Within PBEsol on HSE06 geometries, a nearest-neighbor Li_Ga–Sn_Ga pair in beta-gallia (C2/m) (charge 0, spin 1/2, on the Ga site with 6 O at a mean 2.00 Å and the Ga site with 6 O at a mean 2.00 Å, about C1 symmetry, nucleus: Sn with 6 O at 1.96 to 2.14 Å, part of the defect, 4.79 Å from the atom with the most spin) is found to have a net spin within the atom's Voronoi cell of 0.000 electrons.
Within r²SCAN on HSE06 geometries, C on Si's site next to Ge on Si's site in beta-Si3N4 (P63/m) (charge -1, spin 1/2, about C1 symmetry, nucleus: Si with 4 N at 1.73 to 1.75 Å, 2.71 Å from the atom with the most spin) is found to have a net spin within the atom's Voronoi cell of 0.016 electrons.
A nearest-neighbor Lu_Hf–Y_Hf pair in baddeleyite-type hafnium dioxide (charge -1, spin 1/2, about C1 symmetry, nucleus: Lu with 7 O at 2.16 to 2.29 Å, part of the defect, 2.24 Å from the atom with the most spin) was studied in DD-PBE0 on HSE06 geometries (remark: this charge is never the stable one), where its net spin within the atom's Voronoi cell equals -0.001 electrons.
A nearest-neighbor Si_Ga–Si_Ga pair in gallium(III) phosphide (GaP) (charge +1, spin 1/2, about C2v symmetry, nucleus: Ga with 4 P at 2.36 to 2.37 Å, 6.69 Å from the atom with the most spin, mean of 2 alike) was studied in PBEsol on HSE06 geometries, where its net spin within the atom's Voronoi cell equals 0.001 electrons.
A nearest-neighbor Au_Si–Ga_Si pair in silicon (Si) (charge +1, spin 1/2, about Cs symmetry, nucleus: Si with 3 Si at 2.34 to 2.37 Å and 1 Ga at 2.39 Å, 6.12 Å from the atom with the most spin) was studied in HSE, where its net spin within the atom's Voronoi cell equals 0.032 electrons, its PAW-sphere s spin population of the atom equals 0.002 electrons and its integrated p spin density inside the atomic PAW sphere equals 0.014 electrons.
Within HSE, the point defect Mn_Si in zinc-blende SiGe (an ordered alloy, charge +1, spin 1, about Td symmetry, nucleus: Ge with 3 Si at 2.39 Å and 1 Mn at 2.51 Å, 2.51 Å from the atom with the most spin, mean of 4 alike) (remark: may be spin-contaminated) is found to have a net spin within the atom's Voronoi cell of -0.225 electrons, a PAW-sphere s spin population of the atom of -0.014 electrons, an integrated p spin density inside the atomic PAW sphere of -0.150 electrons and an integrated d spin density inside the atomic PAW sphere of 0.002 electrons.
A Re-for-Sn substitution in tetragonal rutile stannic oxide (charge +2, spin 1/2, about D2h symmetry, nucleus: Re with 6 O at 1.89 to 1.94 Å, part of the defect and with the most spin) was studied in HSE, where its net spin within the atom's Voronoi cell equals 0.768 electrons, its PAW-sphere s spin population of the atom equals 0.012 electrons, its integrated p spin density inside the atomic PAW sphere equals 0.008 electrons and its integrated d spin density inside the atomic PAW sphere equals 0.797 electrons.
Hf on Ge's site in alpha-quartz GeO2 (P3121) (charge +1, spin 1/2, about C1 symmetry, nucleus: Hf with 4 O at 1.90 to 2.11 Å, part of the defect, 2.11 Å from the atom with the most spin) was studied in r²SCAN on HSE06 geometries, where its net spin within the atom's Voronoi cell equals -0.023 electrons.
The point defect Mn_Mg in magnesia (MgO) (charge +2, spin 3/2, about Oh symmetry, nucleus: Mn with 6 O at 1.93 Å, part of the defect and with the most spin) was studied in PBEsol on HSE06 geometries, where its net spin within the atom's Voronoi cell equals 2.736 electrons.
The point defect Os_Si in 4H-silicon carbide (4H polytype, charge -1, spin 1/2, on the hexagonal site of Si, about Cs symmetry, nucleus: C with 4 Si at 1.88 to 1.90 Å, 4.77 Å from the atom with the most spin) was studied in r²SCAN on HSE06 geometries, where its net spin within the atom's Voronoi cell equals 0.011 electrons.
A nearest-neighbor C_O–C_O pair in HZO (HfZrO₄) (Pc) (polar orthorhombic phase, Hf and Zr in alternate (001) planes, charge -1, spin 1/2, on the O site with 2 Hf and 2 Zr at a mean 2.19 Å and the O site with 2 Hf and 2 Zr at a mean 2.19 Å, about C1 symmetry, nucleus: Hf with 6 O at 2.05 to 2.26 Å and 1 C at 2.33 Å, 3.57 Å from the atom with the most spin) was studied in PBEsol on HSE06 geometries (remark: this charge is never the stable one), where its net spin within the atom's Voronoi cell equals 0.051 electrons.
A nearest-neighbor Ca_Ga–Sn_Ga pair in gallium(III) nitride (GaN) (charge +1, spin 1/2, about C1 symmetry, nucleus: Sn with 4 N at 2.00 to 2.05 Å, part of the defect, 4.9 Å from the atom with the most spin) was studied in HSE, where its net spin within the atom's Voronoi cell equals 0.000 electrons.
A nearest-neighbor N_O–Si_La pair in hexagonal lanthanum(III) oxide (charge -1, spin 1/2, on the O site with 4 La at a mean 2.39 Å, about C1 symmetry, nucleus: La with 7 O at 2.32 to 2.79 Å, 3.86 Å from the atom with the most spin) was studied in PBEsol on HSE06 geometries (remark: this charge is never the stable one; the cell is far too small for this state), where its net spin within the atom's Voronoi cell equals 0.008 electrons.
Within PBEsol on HSE06 geometries, a nearest-neighbor Ti_Al–Hᵢ pair in aluminum nitride (AlN) (charge -1, spin 1/2, about Cs symmetry, nucleus: Al with 4 N at 1.83 to 1.91 Å, 3.17 Å from the atom with the most spin, mean of 2 alike) is found to have a net spin within the atom's Voronoi cell of 0.008 electrons.
Within r²SCAN on HSE06 geometries, Tc on Ti's site in rutile TiO2 (P42/mnm) (charge 0, spin 3/2, about D2h symmetry, nucleus: Ti with 6 O at 1.93 to 2.00 Å, 2.98 Å from the atom with the most spin, mean of 2 alike) is found to have a net spin within the atom's Voronoi cell of 0.017 electrons.
Within DD-PBE0 on HSE06 geometries, a nearest-neighbor Sc_Zr–Ta_Zr pair in monoclinic zirconium oxide (P2₁/c) (charge +1, spin 1/2, about C1 symmetry, nucleus: Sc with 7 O at 2.06 to 2.27 Å, part of the defect, 2.14 Å from the atom with the most spin) is found to have a net spin within the atom's Voronoi cell of -0.011 electrons.
Al on Si's site next to N on O's site in HfSiO4 (I41/amd) (charge +1, spin 1/2, about C1 symmetry, nucleus: Hf with 8 O at 2.04 to 2.42 Å, 3.32 Å from the atom with the most spin) was studied in DD-PBE0 on HSE06 geometries (remark: this charge is never the stable one), where its net spin within the atom's Voronoi cell equals 0.005 electrons.
Within DD-PBE0 on HSE06 geometries, the point defect Hg_Al in corundum (aluminium oxide) (charge +1, spin 1, about C3 symmetry, nucleus: Hg with 6 O at 2.06 to 2.17 Å, part of the defect and with the most spin) is found to have a net spin within the atom's Voronoi cell of 0.428 electrons.
Within DD-PBE0 on HSE06 geometries, Au on Ti's site in tetragonal SrTiO3 (I4/mcm) (charge -2, spin 1/2, about C1 symmetry, nucleus: Ti with 6 O at 1.84 to 2.07 Å, 3.87 Å from the atom with the most spin) (remark: this charge is never the stable one; some of the distortion may be the host's own) is found to have a net spin within the atom's Voronoi cell of 0.029 electrons.
The point defect Cd_Ge in germanium (Ge) (at the measured lattice, charge 0, spin 1, about C3v symmetry, nucleus: Ge with 4 Ge at 2.45 to 2.46 Å, 3.94 Å from the atom with the most spin, mean of 6 alike) was studied in HSE (remark: probably depends on the cell's size; sensitive to the k-mesh), where its net spin within the atom's Voronoi cell equals 0.034 electrons, its PAW-sphere s spin population of the atom equals 0.001 electrons, its integrated p spin density inside the atomic PAW sphere equals 0.021 electrons and its integrated d spin density inside the atomic PAW sphere equals 0.001 electrons.
Ag on Zn's site next to a vacancy of Zn in wurtzite ZnO (P63mc) (charge -2, spin 1/2, about Cs symmetry, nucleus: Ag with 4 O at 1.97 to 2.39 Å, part of the defect and with the most spin) was studied in HSE, where its net spin within the atom's Voronoi cell equals 0.454 electrons, its PAW-sphere s spin population of the atom equals 0.019 electrons, its integrated p spin density inside the atomic PAW sphere equals 0.001 electrons and its integrated d spin density inside the atomic PAW sphere equals 0.392 electrons.